Computed values

When the reaction SnCl4(g) + H* → SnCl3* + HCl(g) (exchange with a surface group; the two bonds swap partners) at a surface Si atom at a step's edge on hydrogen-terminated Si(001)-2×1 surface with SB steps in the non-rebonded configuration (4.73 nm² simulation cell) is calculated with RPBE//r2SCAN+rVV10 (remark: not checked against measurements), the adsorption energy before reaction (negative if bound) is 0.22 eV, the reaction energy from separated reactants to separated products is 0.64 eV, the pre-desorption reaction energy, from separated reactants to adsorbed products is 0.65 eV and the product desorption energy is -0.01 eV.